1. Pb3SnHgS5 (space group R3m, no. 160): DFT-HSE06 formation enthalpy -0.39 eV per atom
2. Lu2ZnSi2 (space group Immm, no. 71): MACE-MPA-0 (machine-learned potential) formation enthalpy -0.62 eV per atom
3. Hf2BiN (space group R3m, no. 160): PET-OMAD-S (machine-learned potential) formation enthalpy -0.95 eV per atom
4. HfMnRhNi (space group F-43m, no. 216): PET-OMat-S (machine-learned potential) formation enthalpy -0.42 eV per atom
5. Ag5Au3 (space group P4/mmm, no. 123): DFT-r2SCAN formation enthalpy -0.02 eV per atom
6. Li2GeSe3 (space group Cc, no. 9): DFT-r2SCAN formation enthalpy -0.92 eV per atom
7. ZrCo2Sb (space group P63/mmc): PET-OMat-S (machine-learned potential) formation enthalpy -0.39 eV per atom
8. NaCu3Se2 (space group R-3m, no. 166): PET-OMat-S (machine-learned potential) formation enthalpy -0.28 eV per atom
9. SnAs2O7 (space group P63/m, no. 176): DFT-PBEsol formation enthalpy -1.35 eV per atom
10. Mg3AuAg2 (space group P4/mmm, no. 123): r2SCAN-L formation enthalpy -0.31 eV per atom
11. InB7N8 (space group Imm2, no. 44): vdW-DF-cx (remark: doubtful: it includes the strain energy of another functional's geometry) formation enthalpy -0.68 eV per atom
12. Mg2Al2FeS6 (space group C2/m, no. 12): BEEF-vdW (remark: doubtful: the cell isn't fully relaxed) formation enthalpy -1.06 eV per atom
13. Y3PdCd2 (space group P4/mmm): MS-PBEl (remark: doubtful: it includes the strain energy of another functional's geometry) formation enthalpy -0.59 eV per atom
14. Zr2V2Ge3 (space group C2/m, no. 12): DFT (LDA) (remark: doubtful: it includes the strain energy of another functional's geometry) formation enthalpy -0.40 eV per atom
15. CaAg4P2 (space group R-3m, no. 166): DFT-r2SCAN formation enthalpy -0.31 eV per atom
16. Li4CuBr5 (space group R3m, no. 160): PET-MAD-S 1.6 (machine-learned potential) formation enthalpy -1.55 eV per atom